DFT results

RPBE on rescaled PBEsol geometries predicts that the (332) facet of TiN (titanium nitride) in Fm-3m (unreconstructed vicinal of Ti-terminated (111), edge termination second lowest in energy in PBEsol at midpoint chemical potentials, minimum coordination 2 (on Ti), Δn_N = −0.33 per period relative to crystal and terraces) (remark: not checked against measurements) has a WF of 4.06 eV. When TiN (Fm-3m) is measured, the work function is 4.6 eV.
r²SCAN+rVV10 gives the band of the bend of NH bonded to two Si (the 3rd highest in wavenumber of 3 such; one mode per cell) at the reacting site after the step N-H* + Si(nPr)Cl3 → N-Si(nPr)Cl2* + HCl on (0001) surface of β-Si3N4 bearing 6.0 NH2 and 6.0 NH per square nanometer (slab model with a cell area of 1.5 nm²) (remark: not checked against measurements; the product may have lower forms) an I_IR per cell (E ⊥ surface) of 3.3 km/mol.
DFT (r2SCAN) gives an O vacancy with added H near the interface of orthorhombic Hf0.5Zr0.5O2(100) on amorphous SiO2 (1.8 Å into the orthorhombic Hf0.5Zr0.5O2 from interface 1) (remark: one site in one model; a metastable level in HSE06; the passivant doesn't stay bonded at the defect; includes a wider rearrangement of the stack; its depth differs with its charge; the same calculation in HSE06 missed its lab check) a defect charge transition energy (+2/+1) above the valence band edge of orthorhombic Hf0.5Zr0.5O2 of 1.71 eV.
PBE0-D3(BJ)//ωB97X-D3(BJ) gives the gas-phase dissociative electron attachment e⁻ + V(NtBu)H3 → V(NtBu)H2⁻ + H (remark: not checked against measurements) an E_th (thermochemical, 0 K) of 0.56 eV.
HSE06 ΔSCF on r²SCAN+rVV10 geometries gives a surface As atom (bonded to 3 Ga, and to Ga of the adsorbate; 0.1 Å below the adsorbate-free surface's top heavy atom) beside intact adsorbed GaMe3 on bare GaAs(110) (coverage 0.74 per nm²) (remark: its lab check passed, but had no case like this; at best metastable, as a reacted form is lower) an arsenic 3d5/2 core-electron binding energy shift (ΔCEBE) from the same level in the substrate of 0.01 eV.
PBE0-D3(BJ) on r²SCAN+rVV10 geometries gives the reaction Si-Si + HCl → Si-Cl + H-Si of one molecule with one Si-Si bond in x = 1.5 composition of a-SiOₓ modeled by Si44O66 (for one 2.31 Å bond taken as typical, between an attacked Si with 1 O and 3 Si nearest neighbours and a leaving Si with 3 O and 1 Si at 105°, 111° and 116° to the bond) (remark: barely checked against measurements; the glass is a bond-switching model; other bonds change too; probably about 0.2 eV too low, to judge by coupled cluster on molecules) a transition-state energy relative to the gas-phase molecule and pristine glass of 1.65 eV and an activation energy E_a from the lowest-energy pre-reaction state at the bond of 1.93 eV.
hybrid DFT (HSE06) gives As(O) in bixbyite indium(III) oxide (charge +2, spin 1/2, about C1 symmetry, nucleus: O with 1 As at 1.79 Å and 2 In at 2.23 to 2.24 Å, 1.79 Å from the atom with the most spin) (remark: this charge is never the stable one) an integrated p spin density inside the atomic PAW sphere of 0.064 electrons.
PBEsol ΔSCF on r²SCAN geometries predicts that C on Ge's site next to S on Ge's site in diamond-cubic Ge in Fd-3m (at the measured lattice, charge 0, atom: Ge with 1 C at 1.94 Å and 3 Ge at 2.46 to 2.51 Å, 1.9 Å from the defect) (remark: such values missed their lab check; one k-point can split like atoms by about 0.3 eV) has a Ge 2p core-level shift relative to the perfect crystal of 0.03 eV.
r²SCAN+rVV10 predicts that an isolated Co atom adsorbed on the basal plane of single-layer 1T-ZrS2 has a minimum adatom–S distance in the ground-state adsorption geometry of 2.17 angstrom, an adatom height at the lowest-energy site, relative to the outermost atom of the clean surface of 0.40 angstrom, a Bader charge at the preferred adsorption site of 0.43 e and an absolute value of the Hirshfeld-projected spin moment on the adatom, most stable site of 1.37 Bohr magnetons.
hybrid DFT (HSE06) predicts that a vacant Al site near the interface of SiO2 on both polar faces of Al0.25Ga0.75N (5.8 Å into the Al0.25Ga0.75N from interface 1, the metal face, (0001), of Al0.25Ga0.75N against SiO2, site bonded to 4 N) (remark: one site in one model; the defect moves or rebonds away from this site; this method missed its lab check) has a Fermi-contact term A_iso for N-14, atom of highest spin density, q = +4 of 30.9 MHz.
optB88-vdW//rev-vdW-DF2 gives the reaction NiCp(NO)* → Ni(NO)* + (Cp)* on Ni/Si-terminated NiSi(111) precovered with 5.2 Cl per nm² (periodic surface cell of 1.16 square nanometres) (remark: the same calculation in rev-vdW-DF2 missed its lab check on clean surfaces' barriers; the saddle has no imaginary mode on a rigid slab; the surface itself rearranges; the layer rearranges into a higher form than its reference, and a lower one may exist; the search may have missed a lower arrangement of the layer; a lower path may have been missed; DFT didn't follow the whole path) an apparent activation barrier, referenced to the gas-phase reactant of 0.09 eV.
DFT (r2SCAN) gives an O atom (bonded to 2 Ga and 1 Zn; 2.56 Å from the defect) at an O vacancy (charge 0; the missing O was bonded to 3 Ga; nearest metals Ga at 1.4 Å, Ga at 1.9 Å, Ga at 2.7 Å, Zn at 3.2 Å and Ga at 3.5 Å) in amorphous Ga-Zn oxide (Ga:Zn = 2:1) (remark: such values missed their lab check; a learned potential made the glass; the sign means little, as η is near 1) a ¹⁷O quadrupolar coupling constant C_Q of 4.62 MHz and an EFG asymmetry parameter η of 0.92.
RPBE//r²SCAN+rVV10 predicts that the etch reaction SnO2(s) + 4 CF3COOH(g) → Sn(CF3COO)4(g) + 2 H2O(g) of bulk crystalline SnO2 in P42/mnm (remark: only r2SCAN+rVV10 has a lab check's verdict) has a net reaction energy per atom removed of 0.18 eV.
B2GP-PLYP-D3(BJ)//ωB97X-D3(BJ) gives the gas-phase dissociative electron attachment e⁻ + BCl2(iPr-amd) → BCl2 + iPr-amd⁻ (iPr-amd: N,N'-diisopropylacetamidinato) (remark: not checked against measurements) an E_th (thermochemical, 0 K) of 3.49 eV.
r²SCAN+rVV10 predicts that the short-circuited Ru(0001)/Pca2_1-ZrO2(111)/Ru(0001) heterostructure (6 cation planes thick, hcp Ru strained to fit the film, abrupt single-domain model, polarization counted from cubic fluorite, with 1/2 N added for each outermost cation at its top interface) (remark: not checked against measurements; such voltages were far off in lab checks, mostly with the wrong sign) has a V_bi at D = 0 (top electron barrier minus bottom) of 0.17 V.
ωB97M-V/C-PCM//B3LYP-D4 gives the reaction in which ClO⁻ in water oxidizes the silicon–silicon bond of the Si model cluster SiF3-SiH3 (1 M etchant, +3 explicit H2O, multi-step oxidation) (remark: this method missed its lab check; the change with temperature is unreliable; only the oxidant's O transfer was searched, and its Cl transfer may be much faster) a log10 of the per-bond transition state theory rate in s⁻¹ at 80 °C in 1 M etchant of 3.6.